Computed values

Q: What does r²SCAN give for Zr$_2$Ti$_2$CN$_3$ [R3m]?
A: The ΔH$_f$ is -1.7 eV per atom.

Q: What does r²SCAN give for Co4GeSi [Pmc21] (spins ferromagnetic) (remark: doubtful: it includes the strain energy of another functional's geometry)?
A: The ΔH$_f$ is -0.2 eV per atom.

Task: estimate the GGA-PBE result for Y$_6$ScAlN$_8$ [C2/m] (remark: doubtful: it includes the strain energy of another functional's geometry).
Answer: ΔH$_f$ -1.8 eV per atom

Task: estimate the SevenNet-l3i5 (machine-learned potential) result for Ti$_2$CrN$_3$ [Immm].
Answer: ΔH$_f$ -1.3 eV per atom

Task: estimate the SevenNet-l3i5 (machine-learned potential) result for VWCN [P3m1].
Answer: ΔH$_f$ -0.5 eV per atom

Q: What does revTPSS give for Mg$_5$Zn$_3$S$_4$Se$_4$ [Cm] (remark: doubtful: it includes the strain energy of another functional's geometry)?
A: The ΔH$_f$ is -1.1 eV per atom.

Task: estimate the LDA result for Ba$_4$HfSnTi$_2$O$_{12}$ [Amm2] (remark: doubtful: it includes the strain energy of another functional's geometry).
Answer: ΔH$_f$ -3.5 eV per atom

Task: estimate the TPSS result for Mo$_4$Cr$_2$CN [P-3m1] (remark: doubtful: it includes the strain energy of another functional's geometry).
Answer: ΔH$_f$ 0.2 eV per atom

Q: What does vdW-DF give for YTaSe2Te2 [P-6m2] (remark: doubtful: it includes the strain energy of another functional's geometry)?
A: The ΔH$_f$ is -0.7 eV per atom.

Q: What does PBE+U give for ScTl$_3$V$_2$O$_8$ [P-3m1]?
A: The ΔH$_f$ is -2.2 eV per atom.

Q: What does PW91 give for ZrNbN$_2$ [R-3m] (remark: doubtful: it includes the strain energy of another functional's geometry)?
A: The ΔH$_f$ is -1.4 eV per atom.

Q: What does GGA-PBE give for RuMo [Pm-3m]?
A: The ΔH$_f$ is 0.3 eV per atom.